bismuth-I (under an applied pressure of 4.5 GPa) was studied in PW91 (remark: doubtful), where its ρλ figure of merit for c-axis transport equals 103.7 10⁻¹⁶ Ω m².
rhombohedral trinickel diselenide (Ni3Se2) (#155) (at the lattice parameters of Ni3S2) was studied in GGA-PBE, where its ρλ figure of merit for c-axis transport equals 16.98 10⁻¹⁶ Ω m².
tetragonal titanium hydride was studied in LAK, where its ρλ figure of merit for c-axis transport equals 15.73 10⁻¹⁶ Ω m² and its total energy relative to the CaF₂-type structure equals -4.33 meV/atom.
Within GGA-PBEsol, rhombohedral PtCu2Al2 (#160) is found to have a ρλ figure of merit for c-axis transport of 15.63 10⁻¹⁶ Ω m².
Within GGA-PBEsol, epsilon-ZrH2 (I4/mmm) (at 4 GPa) is found to have a ρλ figure of merit for c-axis transport of 18.54 10⁻¹⁶ Ω m².
Within GGA-PBE, trigonal AuCuSnBi (#156) is found to have a ρλ figure of merit for c-axis transport of 12.98 10⁻¹⁶ Ω m².
Within GGA-PBE, α-Ta2C (P-3m1) is found to have a ρλ figure of merit for c-axis transport of 19.92 10⁻¹⁶ Ω m².
Within GGA-PBEsol, tetragonal TaCuCoAl (#99) (remark: doubtful) is found to have a ρλ figure of merit for c-axis transport of 28.30 10⁻¹⁶ Ω m².
rhombohedral W4Nb (#166) was studied in GGA-PBEsol, where its ρλ figure of merit for c-axis transport equals 8.394 10⁻¹⁶ Ω m².
Within GGA-PBE, trigonal Hf2NbC2N (#156) is found to have a ρλ figure of merit for c-axis transport of 21.77 10⁻¹⁶ Ω m².
Within GGA-PBE, Li2Ga (P63/mmc) (on the lattice of Ti2Ga) is found to have a ρλ figure of merit for c-axis transport of 9.387 10⁻¹⁶ Ω m².
L10 NiCu was studied in GGA-PBEsol, where its ρλ figure of merit for c-axis transport equals 8.614 10⁻¹⁶ Ω m².
Within GGA-PBEsol, trigonal CaAl2Si2 (#164) (remark: doubtful) is found to have a ρλ figure of merit for c-axis transport of 69.02 10⁻¹⁶ Ω m².
hcp Mg (P63/mmc) (at 0.5 GPa) was studied in GGA-PBE, where its ρλ figure of merit for c-axis transport equals 8.888 10⁻¹⁶ Ω m².
hexagonal FeIr2Ni (#187) (at the lattice parameters of FeCo2Ni) was studied in GGA-PBEsol, where its ρλ figure of merit for c-axis transport equals 4.876 10⁻¹⁶ Ω m².
rhombohedral TaWMoC3 (#146) was studied in GGA-PBEsol, where its ρλ figure of merit for c-axis transport equals 11.40 10⁻¹⁶ Ω m².
tetragonal HfZrTiN3 (#107) was studied in GGA-PBEsol, where its ρλ figure of merit for c-axis transport equals 16.40 10⁻¹⁶ Ω m².
Within GGA-PBE, tetragonal yttrium nickel borocarbide (YNi2B2C) (#139) is found to have a ρλ figure of merit for c-axis transport of 12.40 10⁻¹⁶ Ω m².
hcp Ca (P63/mmc) (started as Cmcm) was studied in GGA-PBEsol, where its ρλ figure of merit for c-axis transport equals 15.83 10⁻¹⁶ Ω m² and its total energy with respect to the face-centered cubic phase equals -1.53 meV/atom.
Within GGA-PBE, trigonal PtNiAl3 (#156) is found to have a ρλ figure of merit for c-axis transport of 23.70 10⁻¹⁶ Ω m².
Within GGA-PBE, trigonal Ta2NbCN2 (#156) is found to have a ρλ figure of merit for c-axis transport of 105.2 10⁻¹⁶ Ω m².
Within GGA-PBEsol, YNi2B2Ge (I4/mmm) is found to have a ρλ figure of merit for c-axis transport of 12.00 10⁻¹⁶ Ω m².
rhombohedral AgCu2Ti2 (#160) was studied in GGA-PBE, where its ρλ figure of merit for c-axis transport equals 12.79 10⁻¹⁶ Ω m².
Within GGA-PBEsol, hexagonal tungsten carbide (under an applied pressure of 12 GPa) is found to have a ρλ figure of merit for c-axis transport of 25.79 10⁻¹⁶ Ω m².